Q: What does HSE06 on r2SCAN geometries give for a Ga atom (bonded to 5 O; 2.77 Å from the defect) at an O vacancy with one H 4.1 Å away (charge +1; as H on metal; the missing O was bonded to 3 Ga; the metals nearest to the vacant site are Ga at 2.2 Å, Ga at 2.6 Å, Ga at 2.9 Å, Ga at 3.1 Å and Ga at 3.1 Å) in amorphous In-Ga oxide (In:Ga = 1:5) (remark: such values missed their lab check; a learned potential made the glass; the sign means little, as η is near 1)?
A: The C_Q(⁷¹Ga) is -15.7 MHz.

Task: estimate the LAK on r2SCAN geometries result for a Ga atom (bonded to 4 O; 3.94 Å from the defect) at an O vacancy (charge 0; the missing O was bonded to 2 Ga and 1 Zn; nearest metals Zn at 1.3 Å, Ga at 1.6 Å, Ga at 2.8 Å, Ga at 3.2 Å and Ga at 3.5 Å) in amorphous Ga-Zn mixed oxide with a molar Ga-to-Zn ratio of 2:1 (remark: such values missed their lab check; a learned potential made the glass; includes a lasting rearrangement of the glass).
Answer: C_Q(⁷¹Ga) -22.8 MHz

Q: What does HSE06 on r2SCAN geometries give for a Ga atom (bonded to 5 O at 1.93 to 1.99 Å) in amorphous Ga-Zn mixed oxide with a molar Ga-to-Zn ratio of 5:1 (defect-free, melt-quenched sample 4) (remark: such values missed their lab check; a learned potential made the glass)?
A: The C_Q(⁷¹Ga) is 23.5 MHz.

Task: estimate the HSE06 on r2SCAN geometries result for a Ga atom (with a share of the trapped electrons; neighbours O at 1.82, 1.92 and 1.95 Å; nearest metal Ga at 2.33 Å; 3.89 Å from the defect) at interstitial H (charge -1; as a hydroxyl; nearest metals Ga at 2.5 Å, Ga at 2.5 Å, Ga at 2.8 Å, Ga at 2.9 Å and Ga at 3.1 Å) in amorphous Ga2O3 (remark: such values missed their lab check; a learned potential made the glass; metals trap two of the electrons).
Answer: C_Q(⁷¹Ga) -32.3 MHz and EFG asymmetry parameter η 0.60